Simulation summary

Gd2SnI2 in P-3m1
functional: r2SCAN+rVV10
mean electron effective mass: 0.31 m_e

monoclinic AgF₅Ir in C2/c
functional: DFT (r2SCAN)
mean electron effective mass: 9.80 m_e

tetragonal FeHfO₆Sb in P4₂nm
functional: r2SCAN+U
mean electron effective mass: 3.80 m_e

orthorhombic Ge₂O₆Rb₂Zn in C222₁
functional: DFT (r2SCAN)
mean electron effective mass: 0.41 m_e

cubic Ba₂O₆SbTb in Fm3̄m
functional: DFT (r2SCAN)
mean electron effective mass: 0.41 m_e

orthorhombic CH₅MnO₄P in Pnma
functional: r2SCAN+rVV10
mean electron effective mass: 0.54 m_e

monoclinic C₁₂H₈FeN₄S₂ in C2/c
functional: r2SCAN+rVV10
mean electron effective mass: 1.70 m_e

tetragonal EuGeLi₂S₄ in I4̄2m
functional: DFT (r2SCAN)
mean electron effective mass: 0.48 m_e